Calculated properties

* α-cristobalite SiO2(101) with 4.9 single silanols per nm², C atom (in C2H7HfO2; bonded to 3 H and O; one of 2 alike) of the adsorbed product of the step O-Hf(OMe)3* → O-HfH(OMe)2* + H2C=O (earlier: Hf(OMe)4 monomer binds at O-H and loses OMe as MeOH), coverage 0.61 per nm²: HSE06 ΔSCF on r2SCAN+rVV10 geometries (remark: not checked against measurements; the product may have lower forms) C 1s core-electron binding energy shift (ΔCEBE) from C bonded to 3 H and O in an isolated Hf(OMe)4 molecule -0.16 eV